First-principles data

According to HSEsol, ordered InGaTe1.5S1.5 (space group Cm, monoclinic) (remark: doubtful) has an absorption index k at 193 nm of 2.301.

At the PBEsol+D3 level, In7P4As3 (space group P1, triclinic) shows a theoretical energy separation between the highest filled and lowest empty states of 0.184 eV.

At the HSE06+D3(BJ) level, a Cl_S center (site 1 of 3) in ordered W0.25Mo0.75S0.75Se1.25 (space group Pm, monoclinic) (1 out of 6) shows a theoretical max. energy gap near E_F of 0.820 eV and a theoretical energy separation between the highest filled and lowest empty states of 0.000 eV.

At the HSE06 level, a neutral Cd_Zn center in ordered Cd0.5Zn0.5In2O4 (space group R3m, rhombohedral) (pure-element reservoirs, 56-atom supercell) (remark: doubtful: it includes the strain energy of another functional's geometry) shows a ΔE_f of 0.89 eV.

At the r²SCAN level, Ta substituting for Mo in scheelite-type CaMoO4 (space group I41/a) (1 in 8) shows a total spin moment m_s of the cell of 1 μB and a largest single-site spin moment (m_max) of 0.142 μB.

According to HSE03, an O_N center (site 7 of 7) in hafnium titanium nitride (Hf4Ti3N7) (space group R3m, rhombohedral) (4.76% O substitution) has a density of states N(E) averaged over approximately E_F ± 0.4 eV of 0.318 states/eV per atom.

At the vdW-DF3-opt1 level, K6H4ClF (space group C2/m, monoclinic) shows a formation enthalpy of -1.03 eV/atom.

At the mBEEF level, a neutral Va_Zr center in Zr-V-W compound ZrV4W (space group F-43m, cubic) (pure-element reservoirs, 24-atom supercell) (remark: doubtful: it includes the strain energy of another functional's geometry) shows a ΔE_f of 5.73 eV.

According to r²SCAN+SOC, the (110) surface of CdHgS2 (space group I-42d) (8.3 Å film) has a CBM depth below vacuum of 4.51 eV.

At the r²SCAN level, the Ru-Ni-Cu compound RuNiCu2 (space group R3m, rhombohedral) shows a single-crystal elastic constant C33 of 347.5 GPa, a single-crystal elastic constant C44 of 73.87 GPa, a Poisson's ratio (Voigt–Reuss–Hill average) of 0.323, a longitudinal acoustic velocity (polycrystalline average) of 5.665 km/s, a polycrystalline shear wave velocity of 2.896 km/s and a θ_D^el of 422.9 K.

At the SevenNet-0 (machine-learned potential) level, a Cu_Mg center in ordered Mg0.25Cd0.75S (space group P3m1, trigonal) (1 out of 4) shows a substitutional energy of 2.98 eV.

According to HLE17, CrClBr2 (space group C2/m, monoclinic) has a hole conductivity effective mass (directional harmonic mean) of 2.070 m0 and a largest single-site spin moment (m_max) of 3.312 μB.

At the SevenNet-0 (machine-learned potential) level, LaZn2As2 (space group P-3m1) shows a mean atomic volume of 22.3 Å^3/atom.

At the MS0 level, AlCuSeTe (space group Cc, monoclinic) shows a hole conductivity effective mass (directional harmonic mean) of 0.356 m0.

At the vdW-DF-cx level, ordered NbNiGe0.5Si0.5 (010) (space group Pmc2_1, orthorhombic) (14.2 Å thick) (remark: doubtful: it includes the strain energy of another functional's geometry) shows a surface energy per unit area of 2.71 J m-2.

At the r²SCAN level, the (010) facet of lanthanum cobalt carbide (LaCoC2) (space group Cc, monoclinic) (8.1 Å thick) shows a surface energy per unit area of 1.34 J m-2.

According to BEEF-vdW, S substituting for Br (next to 2 Ca) in Rb2CaBr4 (space group C2/m) (1 in 20) has a total spin moment m_s of the cell of 1.01 μB and a largest single-site spin moment (m_max) of 0.503 μB.

At the HSE06 level, a neutral Mo vacancy in MoRh2 (space group Cmcm) (36-atom cell) shows a density of states N(E) averaged over approximately E_F ± 0.4 eV of 0.659 states/eV per atom.

According to LDA, a neutral v_K center in rock salt KH (calculated in a cell of 32 atoms) has a total spin moment m_s of the cell of 1 μB and a largest single-site spin moment (m_max) of 0.115 μB.

According to PET-OMat-S (machine-learned potential), the Pt-Al compound Pt5Al (space group P-62m, hexagonal) (remark: without LO-TO splitting) has a top zone-centre optical mode of 193 cm⁻¹.

According to HSE06, AlIn5NP5 (space group Cm, monoclinic) has a theoretical max. energy gap near E_F of 0.232 eV and a theoretical energy separation between the highest filled and lowest empty states of 0.232 eV.

At the PBEsol level, the Nb-Co compound NbCo2 (space group Cmcm, orthorhombic) shows an a-axis length of 4.711 angstrom, a lattice parameter b of 8.159 angstrom, a cell parameter along the c axis of 7.652 angstrom, a theoretical density of 9.520 g/cm³, a mean nearest-neighbour (NN) spacing of 2.475 angstrom and a mean separation ⟨d⟩ between niobium and its 16 closest neighbors of 2.787 angstrom.

At the r²SCAN level, a Co_Rh center in strontium gold rhodium germanide (Sr3Au2Rh2Ge4) (space group C2/m, monoclinic) (1 out of 6) shows a substitutional energy of 1.27 eV.

According to PBEsol, the (11-20) facet of indium tin antimonide (InSnSb) (space group P3m1, trigonal) (8.6 Å thick) (remark: doubtful) has a density of states N(E) averaged over approximately E_F ± 0.2 eV of 0.304 states/eV per atom.

According to SevenNet-0 (machine-learned potential), tungsten titanium molybdenum carbide (WTi3Mo2C6) (space group C2/m, monoclinic) has a mean atomic volume of 10.3 Å^3/atom.

According to HSE06, a neutral Au_Ru center in La-Ru-Au compound La5Ru2Au (space group Fmmm, orthorhombic) (pure-element reservoirs, 32-atom supercell) (remark: doubtful: it includes the strain energy of another functional's geometry) has a ΔE_f of -0.52 eV.

According to r²SCAN-L, a Fe_Ru center in potassium ruthenium oxide (KRuO3) (space group R-3m, rhombohedral) (1 out of 8) (remark: doubtful: it includes the strain energy of another functional's geometry) has a substitutional energy of -0.38 eV.

At the PBEsol level, CuMn2As2O8 (space group P-1, triclinic) shows a G_VRH of 26.41 GPa, a Young's modulus (Voigt–Reuss–Hill average) of 70.72 GPa, a largest single-site spin moment (m_max) of 3.889 μB, a Poisson's ratio (Voigt–Reuss–Hill average) of 0.339, a longitudinal acoustic velocity (polycrystalline average) of 4.842 km/s and a polycrystalline shear wave velocity of 2.391 km/s.

According to vdW-DF3-opt2, tin molybdenum telluride (SnMoTe4) (space group P-6m2, hexagonal) (remark: doubtful) has a density of states N(E) averaged over approximately E_F ± 0.4 eV of 0.401 states/eV per atom.

At the PBEsol level, the Ir-Rh-Co-Al compound Ir2RhCoAl4 (space group R-3m, rhombohedral) shows a density of states N(E) averaged over approximately E_F ± 0.4 eV of 0.373 states/eV per atom.

According to SevenNet-l3i5+D3(BJ) (machine-learned potential), a 2D slab of PtS2Cl2 (space group C2/m, monoclinic) (N = 3 layers) has a cleavage energy of 0.24 J m-2.

At the N12 level, a neutral v_Sn center in Sr-Rh-In-Sn compound Sr3RhIn3Sn2 (space group P31m, trigonal) (calculated in a cell of 27 atoms) (remark: doubtful: the average over energy may be far from the value at the Fermi level itself, and can even change the other way) shows a density of states N(E) averaged over approximately E_F ± 0.4 eV of 0.581 states/eV per atom.